Calculations on a surface Pt atom (bonded to 9 Pt, and to C of the adsorbate; 0.2 Å above the adsorbate-free surface's top heavy atom; one of 2 alike) beside the adsorbed product of the step ZnEt* → Zn* + Et* (earlier: ZnEt2 dissociates at its bond to Et) on clean (111) surface of platinum (areal coverage of 0.94 per square nanometer) with PBEsol ΔSCF on r²SCAN+rVV10 geometries (remark: its lab check passed, but had no case like this; the program warned about the relaxation's electronic state; the product may have lower forms) yield a Pt 4f7/2 binding energy (referenced to the Fermi level, calibrated to one measured line) of 71.41 eV and a Pt 4f7/2 binding energy shift relative to the substrate peak of 0.34 eV.